Compound & Space group & System & Functional & Remark & Electronic DOS in a window of about ±0.2 eV centered on the Fermi energy [states/eV per atom] \\
\hline
Mg$_{2}$Sc$_{3}$Cu(110) & P4/mmm & 6.9 Å slab & r2SCAN & doubtful & 1.075 \\